rev-vdW-DF2 run on elementary step Ti(N(CH3)2)2Cl2* + AlCl2* → Ti(N(CH3)2)2Cl* + AlCl3* over the Al-terminated (110) surface of γ-TiAl (remark: this method puts whole depositions too far uphill) finished: reaction energy relative to isolated adsorbed species, without coadsorbate interactions = 0.10 eV
r2SCAN+rVV10//rev-vdW-DF2 run on Al(CH3)2(a) → Al(CH3)(a) + CH3(a) at the Al-terminated RuAl(100) surface (remark: this method puts whole depositions too far uphill) finished: reaction energy relative to isolated adsorbed species, without coadsorbate interactions = 0.66 eV
r2SCAN+rVV10//rev-vdW-DF2 run on reaction Rh(MeCp)(chd)* + O* → Rh(chd)* + cyclo[C(CH3)(O)CHCHCHCH]* on Rh(211), chd: 1,3-cyclohexadiene (remark: this method puts whole depositions too far uphill; the slab's lower magnetic state isn't used) finished: reaction energy relative to isolated adsorbed species, without coadsorbate interactions = -1.17 eV
r2SCAN+rVV10//rev-vdW-DF2 run on CH3N(CH)CH3(ads) → CH3N(C)CH3(ads) + H(ads) on NiAl(110) with mixed Al/Ni termination (remark: not checked against measurements) finished: reaction energy relative to isolated adsorbed species, without coadsorbate interactions = -0.13 eV
RPBE//rev-vdW-DF2 run on dissociation of SiI3OC(CH3)(CHC(CH3)(O))* into acac* and SiI3* on Si-terminated PtSi(011) (b < a < c setting), acac: acetylacetonate (remark: not checked against measurements; a lower, chelated state may have been missed; a pose with a barely broken bond is lower) finished: reaction energy relative to isolated adsorbed species, without coadsorbate interactions = -0.65 eV
r2SCAN on r2SCAN+rVV10 geometries run on TiO2 (amorphous), reaction Ti-O + H2O → Ti-OH + H-O of one molecule with one Ti-O bond, minimum from a search over such bonds (remark: the same calculation in r2SCAN+rVV10 missed its lab check on reaction energies; a learned potential made the glass; the search is unsure in glasses with a metal; the attacked bond doesn't fully break) finished: Δ_rE relative to the infinitely separated molecule and glass, negative if exoergic = -0.59 eV
RPBE//rev-vdW-DF2 run on reaction Ir(CH2CHCHCH2)(Cp)* + O* → Ir(CH2CHCCH2)(Cp)* + OH* on Ir(211) (remark: this method puts whole depositions too far uphill) finished: reaction energy relative to isolated adsorbed species, without coadsorbate interactions = -1.12 eV
r2SCAN+rVV10//rev-vdW-DF2 run on the reaction Hacac* → acac* + H* on Ru(0001), Hacac: acetylacetone (enol), acac: acetylacetonate (remark: not checked against measurements) finished: reaction energy relative to isolated adsorbed species, without coadsorbate interactions = -0.67 eV
rev-vdW-DF2 run on C2H5(ads) → CH3CH(ads) + H(ads) on CoAl(110) with mixed Al/Co termination (remark: not checked against measurements) finished: reaction energy relative to isolated adsorbed species, without coadsorbate interactions = -0.45 eV
RPBE//rev-vdW-DF2 run on Ir(CH2CHCH2)(CO)3(ads) → Ir(CH2CHCH2)(CO)2(ads) + CO(ads) on IrSi(011) with Si termination, axes b < a < c (remark: this method puts whole depositions too far uphill) finished: reaction energy relative to isolated adsorbed species, without coadsorbate interactions = -0.72 eV
PBE0-D3(BJ) on r2SCAN+rVV10 geometries run on Si30C10O55H30 model of organosilicate glass (SiCOH) with a methyl-to-silicon ratio of 1:3, reaction Si-CH3 + H2 → Si-H + CH4 of one molecule with one Si-CH3 bond, a single 1.84 Å bond, picked for its low TS energy, between the attacked Si (bound to 3 O, 1 C) and the leaving C (bound to 3 H, 1 Si, angles to the bond 109°, 110°, 115°) (remark: the same calculation in r2SCAN+rVV10 missed its lab check on reaction energies; the glass is a bond-switching model) finished: reaction energy ΔE (from the isolated molecule and bare glass, byproduct released as gas, negative if favorable) = -0.15 eV
r2SCAN+rVV10 run on dehydrated surface of amorphous SiO2 bearing strained, exposed Si centers and 1.4 free OH groups per square nanometer, reaction O-H* + Ru(tmm)(CO)3 → O-Ru(CO)3(tmm·H)* (Ru(tmm)(CO)3 = tricarbonyl(trimethylenemethane)ruthenium) at a full inhibitor layer of aniline (bound by aniline → C6H6N* + H*; 1.4 per nm²), cell footprint 1.45 nm² (remark: not checked against measurements; one patch of a glass that a learned potential made; the slab has a lower form) finished: energy of the adsorbed products relative to the separated reactants = -0.62 eV
HSE06-D3(BJ)//r2SCAN+rVV10 run on otherwise hydrogen-terminated 4H-SiC(000-1) surface with steps one bilayer high, reaction SiCl2(g) → SiCl2* (addition to dangling bonds; one Si atom bonds to the bare site) at a bare Si atom at a step's edge, H bonded to a neighbouring Si, A = 2.62 nm² per cell (remark: not checked against measurements) finished: reaction energy with the separated reactants as the zero of energy, to the product = -2.23 eV
rev-vdW-DF2 run on splitting of Ti(HI)(NH)* into Ti(NH)* + HI* on the mixed nitrogen/titanium-terminated TiN(100) surface (remark: this method puts whole depositions too far uphill) finished: reaction energy relative to isolated adsorbed species, without coadsorbate interactions = 0.52 eV
rev-vdW-DF2 run on HCHO(ads) → HCO(ads) + H(ads) on CoSi(100) with mixed Co/Si termination (remark: not checked against measurements) finished: reaction energy relative to isolated adsorbed species, without coadsorbate interactions = 0.14 eV
optB88-vdW//rev-vdW-DF2 run on surface step N2H4* + O* → NH2NH* + OH* on an Mo(110) slab carrying 10.7 preadsorbed O atoms per nm², 1.12 nm² of surface per periodic cell (remark: not checked against measurements; the layer has a lower arrangement that the search missed) finished: reaction energy relative to isolated adsorbed species, without coadsorbate interactions = -0.25 eV